First-principles data

silicon, complex formed by substitutional zinc and a chromium interstitial defect, charge -1, spin 5/2, about C3v symmetry, nucleus: Zn with 4 Si at 2.28 to 2.45 Å and 1 Cr at 2.48 Å, part of the defect, 2.48 Å from the atom with the most spin; DFT-HSE06 (remark: the isotropic part lacks core polarization); isotropic hyperfine coupling constant of ⁶⁷Zn: -2.33 MHz; b(⁶⁷Zn) (hyperfine convention A∥ = a + 2b): 0.03 MHz
zinc oxide, bismuth replacing zinc, charge +2, spin 1/2, about C3v symmetry, nucleus: Zn with 4 O at 1.93 to 2.08 Å, 2.08 Å from the atom with the most spin, mean of 3 alike; r2SCAN on HSE06 geometries (remark: the isotropic part lacks core polarization); isotropic hyperfine coupling constant of ⁶⁷Zn: -4.36 MHz; b(⁶⁷Zn) (hyperfine convention A∥ = a + 2b): 0.57 MHz